Calculated properties

1. SnC in R3m: r2SCAN calculated smallest direct gap 1.036 eV
2. SnGe2SiSe8 in P-4, -1% biaxial strain in the (100) plane: r2SCAN calculated smallest direct gap 1.973 eV
3. Ca2Al2S5 in P-3m1: rSCAN calculated smallest direct gap 2.192 eV
4. La2ScAlO6 in C2/m: HSE06 calculated smallest direct gap 5.570 eV, hole mass (harmonic mean over directions) 1.399 m_e
5. Co8P8Te5Se3 in P1, -1% biaxial strain in the (001) plane: GLLB-SC calculated smallest direct gap 0.798 eV
6. Na2ScInCl6 in R3: HSEsol calculated smallest direct gap 3.644 eV
7. TiSn2O6 in P-31m, on the lattice of ZrSn2O6: WC calculated smallest direct gap 2.202 eV
8. Fr3CuAg2Sb2 in C2/m: DSH calculated smallest direct gap 2.056 eV
9. Ti5Pt3Ni2Ge5 in C2, at 15 GPa: vdW-DF-cx calculated smallest direct gap 0.912 eV
10. C5H5Br2N in Pca21, at 4.5 GPa: HSE06+D3(BJ) calculated smallest direct gap 3.137 eV
11. SrCaNI in P63mc: DD-PBE0 calculated smallest direct gap 3.362 eV
12. ZnCdSn4O6 in Pm: r2SCAN calculated smallest direct gap 1.519 eV